Simulation summary

HISS predicts that Ca2Cd15Al2Si6O32 in P-1 has a calculated Eg^dir − Eg (HISS) of 0.01 eV.